| crystal | symmetry | case | method | remark | binding energy Eb (positive values indicate an attractive interaction) [eV] |
|---|---|---|---|---|---|
| ruthenium | P6₃/mmc | Cu-Cu pair (Cu on Ru's site), 4.31 Å pair in a 96-site cell, parent sites 4.27 Å apart, 3 host atoms common to both first shells | PBEsol on rescaled r²SCAN geometries | the same calculation in r2SCAN missed its lab check on indium's pairs in Cu and Ag | 0.013 |